When BiAlPAs in Cc, monoclinic is calculated with PBEsol, the wavenumber of the lowest-lying optical phonon at the Brillouin zone centre (negative if imaginary) is 44.97 1/cm.